Compound; Symmetry; Case; Theory; Remark; Electronic density of states near the Fermi level (within about 0.4 eV) [states/eV per atom]; Spin polarization P close to the Fermi level [%]; net spin magnetization integrated over the cell [μ_B]; Maximum atom-resolved spin moment [μ_B]
FeSn2; I4/mcm; niobium-on-iron substitution, 1/8 substitution; optB88-vdW; not the ground state; 0.677; -21.90; 11; 1.892